K2HgTe2 in C2/m, (010) slab, t_film = 10.6 Å | HISS | ionization energy 5.34 eV
Ru2CoAl3 in P-3m1, Ag_{Ru} defect, 1 out of 12 | DFT (PBEsol) (remark: doubtful) | ΔE_sub 0.62 eV
Zn8S3Se3Te2 in P3m1, neutral V_{Zn} defect (site 4 of 8), 48-atom simulation cell, with respect to the elemental phases | DFT (r2SCAN) | E_f 3.25 eV
Ti2TaB6 in P6/mmm | DFT (r2SCAN) | lattice parameter a 5.279 Å | c-axis length 3.249 Å